DFT results

rhombohedral Cs₂NaSbCl₆ [#160] was studied in r2SCAN+rVV10, where its calculated density equals 2.34 g/cm³, its decomposition energy (negative if stable) equals 193 meV/atom and its cohesive energy E_c equals 3.01 eV per atom. Within r2SCAN+rVV10, trigonal Ca₃NH [#156] is found to have a calculated density of 2.20 g/cm³ and a cohesive energy E_c of 3.47 eV per atom. Within r2SCAN, orthorhombic BrCl [#39] is found to have a calculated density of 3.13 g/cm³, a decomposition energy (negative if stable) of 20 meV/atom and a cohesive energy E_c of 1.38 eV per atom. monoclinic In₂Se₂S [#9] was studied in r2SCAN+rVV10, where its calculated density equals 4.95 g/cm³ and its cohesive energy E_c equals 3.43 eV per atom. Within r2SCAN+rVV10, monoclinic YSeS [#14] is found to have a calculated density of 5.19 g/cm³, a decomposition energy (negative if stable) of 30 meV/atom, a cohesive energy E_c of 5.31 eV per atom and a total DOS at the Fermi energy of 0.08 per eV per atom. Within r2SCAN, Sr7CaSi4S16 [P1] is found to have a calculated density of 3.10 g/cm³, a decomposition energy (negative if stable) of 3 meV/atom and a cohesive energy E_c of 4.69 eV per atom. Within r2SCAN, CsCl-type KF is found to have a calculated density of 3.00 g/cm³, a decomposition energy (negative if stable) of 57 meV/atom and a cohesive energy E_c of 3.74 eV per atom. As measured, KF (Fm-3m) has a cohesive energy of 3.8 eV per atom (from formation heats). As measured, KF (carobbiite, Fm-3m) has a density of 2.48 g/cm³. Within r2SCAN, orthorhombic K₂O₂ [#64] is found to have a calculated density of 2.44 g/cm³, a decomposition energy (negative if stable) of -91 meV/atom and a cohesive energy E_c of 3.03 eV per atom. When K2O2 (Cmce) is measured, the density is 2.4 g/cm³. Within r2SCAN, cubic TbPo [#225] is found to have a calculated density of 9.63 g/cm³, a decomposition energy (negative if stable) of 67 meV/atom and a total DOS at the Fermi energy of 0.64 per eV per atom. Within r2SCAN, orthorhombic Cs₂Na₃(CN₂)₂(N₃) [#42] is found to have a calculated density of 3.30 g/cm³ and a cohesive energy E_c of 4.22 eV per atom. tetragonal Hf₂AuBe₂ [#139] was studied in r2SCAN, where its calculated density equals 11.74 g/cm³, its decomposition energy (negative if stable) equals 576 meV/atom, its cohesive energy E_c equals 4.65 eV per atom and its total DOS at the Fermi energy equals 0.61 per eV per atom. Within optB86b-vdW, monoclinic BiInS₂Cl₂ [#11] is found to have a calculated density of 4.99 g/cm³ and a decomposition energy (negative if stable) of 25 meV/atom. tetragonal LiAlH₄ [#82] was studied in r2SCAN, where its calculated density equals 0.68 g/cm³, its decomposition energy (negative if stable) equals 49 meV/atom and its cohesive energy E_c equals 2.60 eV per atom. As measured, LiAlH4 (P21/c) has a cohesive energy of 2.5439 eV per atom (298 K). As measured, LiAlH4 (monoclinic, P21/c) has a density of 0.92 g/cm³ (298 K). tetragonal Mn₂PtAu [#123] was studied in PBE, where its calculated density equals 13.38 g/cm³, its decomposition energy (negative if stable) equals 47 meV/atom, its cohesive energy E_c equals 4.32 eV per atom and its total DOS at the Fermi energy equals 0.40 per eV per atom. Within r2SCAN+rVV10, Cs4CdGe3Cl12 [R3m] is found to have a calculated density of 3.61 g/cm³ and a cohesive energy E_c of 3.27 eV per atom. SrYCuSe3 [Cmcm] was studied in r2SCAN, where its calculated density equals 5.39 g/cm³, its decomposition energy (negative if stable) equals -38 meV/atom and its cohesive energy E_c equals 4.70 eV per atom. Within r2SCAN, orthorhombic Rb₂PtP₂ [#63] is found to have a calculated density of 4.90 g/cm³, a decomposition energy (negative if stable) of -9 meV/atom and a cohesive energy E_c of 3.44 eV per atom. orthorhombic CsAuSe [#63] was studied in r2SCAN, where its calculated density equals 6.14 g/cm³, its decomposition energy (negative if stable) equals -29 meV/atom and its cohesive energy E_c equals 3.10 eV per atom. KF3 [Pnnm] was studied in r2SCAN+rVV10, where its calculated density equals 2.46 g/cm³ and its cohesive energy E_c equals 2.49 eV per atom. ReTc3 [P-6m2] was studied in r2SCAN, where its calculated density equals 13.91 g/cm³, its decomposition energy (negative if stable) equals -7 meV/atom, its cohesive energy E_c equals 6.59 eV per atom and its total DOS at the Fermi energy equals 0.74 per eV per atom. Within r2SCAN, tetragonal SrNi₂P₂ [#139] is found to have a calculated density of 5.28 g/cm³, a decomposition energy (negative if stable) of -1 meV/atom, a cohesive energy E_c of 4.45 eV per atom and a total DOS at the Fermi energy of 0.59 per eV per atom. Within r2SCAN, monoclinic KHoTi₂O₆ [#6] (spin-unpolarized) is found to have a calculated density of 5.76 g/cm³. Within r2SCAN, orthorhombic ZrGa₅ [#65] is found to have a calculated density of 7.03 g/cm³ and a total DOS at the Fermi energy of 0.405 per eV per atom. Within r2SCAN, tetragonal Co₂Ni₂CuBe₂ [#139] is found to have a calculated density of 7.67 g/cm³, a cohesive energy E_c of 4.43 eV per atom and a total DOS at the Fermi energy of 0.485 per eV per atom. Within PBE, tetragonal Li₂Zn₂Ge [#141] is found to have a calculated density of 4.32 g/cm³, a decomposition energy (negative if stable) of 69 meV/atom, a cohesive energy E_c of 2.04 eV per atom and a total DOS at the Fermi energy of 0.23 per eV per atom. Within PBEsol, Sr2CaNiSi [P-6m2] is found to have a calculated density of 3.14 g/cm³ and a total DOS at the Fermi energy of 1.09 per eV per atom. tetragonal TiAu₂ [#139] was studied in r2SCAN, where its calculated density equals 14.50 g/cm³, its decomposition energy (negative if stable) equals -61 meV/atom, its cohesive energy E_c equals 4.33 eV per atom and its total DOS at the Fermi energy equals 0.41 per eV per atom. Within rev-vdW-DF2, GeBrF3 [I4mm] is found to have a calculated density of 3.77 g/cm³ and a decomposition energy (negative if stable) of 73 meV/atom. Within r2SCAN+rVV10, monoclinic K₂MoSe₄ [#11] is found to have a calculated density of 3.80 g/cm³, a decomposition energy (negative if stable) of 11 meV/atom and a cohesive energy E_c of 3.61 eV per atom. Within r2SCAN, tetragonal SrGeP₂ [#122] is found to have a calculated density of 3.80 g/cm³, a decomposition energy (negative if stable) of 63 meV/atom and a cohesive energy E_c of 3.79 eV per atom. orthorhombic CaAl [#63] was studied in r2SCAN, where its calculated density equals 2.03 g/cm³, its decomposition energy (negative if stable) equals 32 meV/atom, its cohesive energy E_c equals 3.10 eV per atom and its total DOS at the Fermi energy equals 0.44 per eV per atom. CsZnTaTe4 [I-4] was studied in r2SCAN, where its calculated density equals 5.41 g/cm³, its decomposition energy (negative if stable) equals 30 meV/atom and its cohesive energy E_c equals 3.41 eV per atom.